DFT results

## CrPdP (space group #189), 120° magnetic order
DFT-PBEsol results
electronic DOS in a window of about ±0.2 eV centered on the Fermi energy: 0.855 states/eV per atom
largest local magnetic moment (spin contribution): 2.525 μ_B
E − E(FM start): 148.7 meV per Cr atom

## V6AlSn (space group #200)
DFT-PBEsol results
electronic DOS in a window of about ±0.2 eV centered on the Fermi energy: 1.647 states/eV per atom
spin polarization P close to the Fermi level: -8.90 %
shear modulus (VRH average): 23.60 GPa
isotropic Young's modulus in the Voigt–Reuss–Hill (VRH) scheme: 67.72 GPa
elastic tensor component C11: 232.8 GPa
elastic tensor component C12: 142.9 GPa

## Ca4Se3 (space group #166)
optPBE-vdW results
electronic DOS in a window of about ±0.2 eV centered on the Fermi energy: 0.160 states/eV per atom

## Sc4Ir2Mg (space group #166), in the Sc4Ir2Zn lattice
DFT-PBEsol results
electronic DOS in a window of about ±0.2 eV centered on the Fermi energy: 0.822 states/eV per atom

## MnRhCoAl (space group #216)
r2SCAN+rVV10 results
electronic DOS in a window of about ±0.2 eV centered on the Fermi energy: 0.469 states/eV per atom
mean carrier speed at the Fermi energy: 2.442 10⁵ m/s
spin polarization P close to the Fermi level: 29.06 %
largest local magnetic moment (spin contribution): 3.359 μ_B

## Hf5Co (space group #65)
DFT (LDA) results
electronic DOS in a window of about ±0.2 eV centered on the Fermi energy: 1.159 states/eV per atom

## Au2SnP2 (space group #164)
MS-B86bl results
electronic DOS in a window of about ±0.2 eV centered on the Fermi energy: 0.450 states/eV per atom

## FeRh2Ga3 (space group #123), in the FeRh2Al3 lattice
DFT-HSE06 results
electronic DOS in a window of about ±0.2 eV centered on the Fermi energy: 0.180 states/eV per atom
shear modulus (VRH average): 116.0 GPa
isotropic Young's modulus in the Voigt–Reuss–Hill (VRH) scheme: 299.6 GPa
elastic tensor component C11: 389.0 GPa
elastic tensor component C12: 163.7 GPa
elastic tensor component C13: 165.6 GPa